{"compound": "C14H8Fe2N6O4S4", "space_group": "P-1", "system": "at p = 8 GPa", "method": "HSE06+D3", "longest distance from Fe to its first shell of neighbours [Å]": 1.747, "change in volume [%]": -25.51}
{"compound": "Fe6Co2Pt3Ni", "space_group": "Amm2", "system": "+0.75% biaxial strain in the (100) plane", "method": "PBEsol", "longest distance from Fe to its first shell of neighbours [Å]": 2.879, "strain normal to the (100) plane [%]": -0.996}